Calculated properties

| Formula | Space group | Method | Remark | Result |
|---|---|---|---|---|
| bilayer with InOBr on top of PtTeSe | - | r2SCAN+rVV10 | - | binding energy per unit area 11.5 meV/Å^2; d_int 3.41 Å; interface dipole Δ -0.0444 eV |
| (111)-oriented Zn8TeSe7 surface | P-4m2, no. 115 | r2SCAN | - | γ_surf 0.40 J/m^2 |
| GaNi gate on ZrO2 | - | r2SCAN | a learned potential made the glass | work function of the metal surface exposed by separating the interface 4.37 eV; work of separation W_sep without relaxation 0.976 J/m^2 |
| cubic Ag2O (100)/SiO2 (001) [I-42d] junction | - | r2SCAN+rVV10 | - | shortest nearest-neighbour distance across the interface 1.65 Å; interface dipole Δ -2.62 eV |